| Formula | Space group | System | Theory | Remark | Result |
|---|---|---|---|---|---|
| InAl3P4 | P-43m | Pt on Al's site, an ordered alloy | hybrid DFT (HSE06) | - | no-phonon line energy for hole trapping by the defect in charge state -1 1.24 eV; E_rel (h⁺ capture at q = -1) 0.22 eV; mean energy of the phonons coupled to hole capture by a centre of charge -1 33 meV; Huang–Rhys factor S (lower bound, hole capture, q = -1) 6.6; classical activation energy for non-radiative capture of a hole by the defect with charge -1 1.20 eV; Eem (radiative h⁺ capture, initial charge -1) 1.02 eV |
| rhombohedral BaTiO3 | #160 | Se-for-O substitution | r2SCAN with HSE06 band edges | - | ZPL position for electron capture by a center of charge +2 2.23 eV |
| InAl7N8 | #8 | vanadium-for-Al substitution, an ordered alloy, on the 4b site with 4 N neighbours at a mean 1.90 Å | DD-RSH-CAM | this method missed its lab check on levels | ZPL position for electron capture by a center of charge +1 3.05 eV; relaxation energy for electron capture in charge state +1 0.87 eV; mean phonon energy Eph for capture of an electron by the +1 charge state 94 meV; Huang–Rhys factor (lower bound) for electron capture in the +1 charge state 9.3; classical barrier for electron capture by multiphonon emission at a center of charge +1 1.36 eV; luminescence band maximum for radiative capture of an electron by the defect with charge +1 2.18 eV |
| luzonite Ga3AlAs4 | #215 | Cu-for-Al substitution, an ordered alloy | hybrid DFT (HSE06) | this method missed its lab check on levels | ZPL position for electron capture by a center of charge -1 0.95 eV; relaxation energy for electron capture in charge state -1 0.17 eV; mean phonon energy Eph for capture of an electron by the -1 charge state 21 meV; Huang–Rhys factor (lower bound) for electron capture in the -1 charge state 8.0; classical barrier for electron capture by multiphonon emission at a center of charge -1 0.93 eV; luminescence band maximum for radiative capture of an electron by the defect with charge -1 0.78 eV |